Calculated properties

At the rev-vdW-DF2 level, MnSn(CO)5Cl3(s) (molecular crystal in the P21/c structure, primitive cell of 8 formula units) (remark: this method missed its lab check on differences between like compounds; probably too high, as the crystal has no thermal expansion or disorder; a very soft mode may overstate the entropy and pressure) shows a sublimation entropy at 298 K and 1 bar of 221 J/(mol K).

At the rev-vdW-DF2 level, the formation of YbC10H12N(g) from 1/2 Yb2(C5H5)4(NH2)2(s) (molecular crystal, space group I222) (remark: this method missed its lab check on differences between like compounds; probably too high, as the crystal has no thermal expansion or disorder) shows a sublimation entropy at 298 K and 1 bar of 223 J/(mol K).

At the rev-vdW-DF2 level, solid La(C5HMe4)3 (C5HMe4 has SMILES Cc1c(C)c(C)[cH-]c1C) (molecular crystal, SG R-3, 2 f.u./primitive cell, hypothetical packing modeled on the Ce analog) (remark: this method missed its lab check on differences between like compounds; probably too high, as the crystal has no thermal expansion or disorder) shows a sublimation entropy at 298 K and 1 bar of 238 J/(mol K).

At the rev-vdW-DF2 level, solid Ga(C8H14NO)(NMe2)2 (C8H14NO has SMILES CC([O-])=CC(C)=NC(C)C) (molecular crystal in the P21/c structure, primitive cell of 4 formula units) (remark: this method missed its lab check on differences between like compounds; probably too high, as the crystal has no thermal expansion or disorder) shows a sublimation entropy at 298 K and 1 bar of 265 J/(mol K).

At the rev-vdW-DF2 level, the sublimation Ti2(C8H14NO2)2(OiPr)6(s) → Ti2(C8H14NO2)2(OiPr)6(g) (C8H14NO2 has SMILES COCCN=C(C)C=C(C)[O-]) (molecular crystal, space group P-1, 1 formula unit per primitive cell, hypothetical packing copied from the Zr analogue) (remark: this method missed its lab check on differences between like compounds; probably too high, as the crystal has no thermal expansion or disorder; a very soft mode may overstate the entropy and pressure) shows a sublimation entropy at 298 K and 1 bar of 326 J/(mol K).